DFT results

1. CuAgIrBr6 (R3), -1.2% biaxial strain in the (0001) plane: HSE06+D3(BJ) calculated band gap E_g 0.00 eV
2. Ti3Ni4Ge4 (Immm, #71), biaxially strained by +0.5% in the (001) plane: r²SCAN DOS within ~0.4 eV of E_F 0.553 states/eV per atom, energy difference ΔE with respect to the unstrained lattice 0.572 meV per atom, avg. in-plane stress (+ = tension) 1.605 GPa
3. BaPtTeO6 (P312, #149): MS2 calculated band gap E_g 2.56 eV
4. TaTe2 (tantalum ditelluride) (R-3m, #166): optB88-vdW C33 38.12 GPa, C44 9.13 GPa, Voigt-Reuss-Hill Poisson ratio ν_VRH 0.254